We ran r²SCAN with HSE06's shift on a-Se-Ge-Sb (23 at.% Ge and 23 at.% Sb, balance Se) (remark: a learned potential made the glass) and found that its refractive index at 1550 nm is 3.316. We ran r2SCAN meta-GGA on amorphous Ge52Zr30Ta18 oxide (remark: a learned potential made the glass) and found that its static relative permittivity εr is 11.9. When amorphous silicon tantalum oxide (Si0.8Ta0.2O2.1) is calculated with HSE06 hybrid DFT (remark: a learned potential made the glass), the calculated band gap (tail states included) is 5.39 eV. We ran r²SCAN with HSE06's shift on amorphous Ba34Ti7Te59 oxide (remark: a learned potential made the glass) and found that its calculated E_Tauc is 3.81 eV and its refractive index at 633 nm is 1.965. When a-Te-In-Ga (8 at.% In and 5 at.% Ga, balance Te) is calculated with r²SCAN+rVV10 (remark: a learned potential made the glass), the mass density ρm is 5.731 g/cm3, the Young's modulus is 21.5 GPa, the CN_avg is 2.62, the average distance between bonded atoms is 2.832 Å and the ΔEf is -0.0183 eV/atom. When amorphous silicon strontium aluminum zirconium oxide (Sr/(Si+Sr+Al+Zr) = 0.26, Al/(Si+Sr+Al+Zr) = 0.23, Zr/(Si+Sr+Al+Zr) = 0.23) is calculated with r2SCAN meta-GGA (remark: a learned potential made the glass), the static relative permittivity εr is 10.8. We ran r²SCAN with HSE06's shift on a-Y-Sc-O (cation ratio Y:Sc = 57:43) (remark: a learned potential made the glass) and found that its calculated E_Tauc is 5.43 eV and its refractive index at 633 nm is 2.026. We ran r²SCAN with HSE06's shift on amorphous indium gallium zinc hafnium oxide (Ga/(In+Ga+Zn+Hf) = 0.21, Zn/(In+Ga+Zn+Hf) = 0.13, Hf/(In+Ga+Zn+Hf) = 0.09) (remark: a learned potential made the glass) and found that its refractive index at 633 nm is 2.060.